DFT results

rVV10 gives SnO [Cmce] a lattice parameter along the a axis of 4.620 Å, a unit cell dimension b of 5.314 Å, a lattice constant c of 12.23 Å, a volumetric mass density of 5.957 g/cm^3 and an average nearest-neighbour interatomic distance of 2.183 Å. Experimentally, SnO (tetragonal, PbO (red) type, P4/nmm) has a density of 6.25 g/cm³.

DFT-PBEsol predicts that Sr2SnTiO6 [P4/mmm, #123] (started as P4/mmm) has a lattice parameter along the a axis of 3.989 Å, a lattice constant c of 7.943 Å, a volumetric mass density of 5.752 g/cm^3, an average nearest-neighbour interatomic distance of 2.123 Å and a shortest interatomic distance involving Sn of 1.994 Å.